Calculated properties

adsorbed SiH2(CH3)2 on Mo(110) by detailed balance with unit sticking on RPBE//rev-vdW-DF2 (remark: the same calculation in rev-vdW-DF2 missed its lab check on binding energies; some starts fell apart, so it may be short-lived) → log10(k_des/s⁻¹) at 200 °C 4.4, log10(k_des/s⁻¹) at 300 °C 6.6, log10(k_des/s⁻¹) at 400 °C 8.0
surface-bound SiH2I2 on silicon-terminated tetragonal MoSi2(112) by detailed balance with unit sticking on rev-vdW-DF2 (remark: this method missed its lab check on binding energies) → log10(k_des/s⁻¹) at 200 °C 10.6, log10(k_des/s⁻¹) at 300 °C 11.6, log10(k_des/s⁻¹) at 400 °C 12.3
Ru(C2H5)Cp(CO)2 adsorbed on Ru(0001) by detailed balance with unit sticking on r2SCAN+rVV10//rev-vdW-DF2 (remark: the same calculation in rev-vdW-DF2 missed its lab check on binding energies) → log10(k_des/s⁻¹) at 200 °C -15.6, log10(k_des/s⁻¹) at 300 °C -9.5, log10(k_des/s⁻¹) at 400 °C -5.2
TiF4* on TiSi2(131) (C54 phase, Si/Ti termination, cell with a < b < c) by detailed balance with unit sticking on rev-vdW-DF2 (remark: this method missed its lab check on binding energies; some starts fell apart, so it may be short-lived) → log10(k_des/s⁻¹) at 200 °C -10.0, log10(k_des/s⁻¹) at 300 °C -5.4, log10(k_des/s⁻¹) at 400 °C -2.2